Calculated properties

ZrTiW2Si2 (space group P4mm) | HSE06 hybrid DFT | volume 16 Å³ per atom
tetragonal ordered Cs1.5Rb0.5Se (space group P-4m2) | PBEsol+D3(BJ) | directional harmonic mean hole mass ⟨1/mh*⟩⁻¹ 1.684 m_0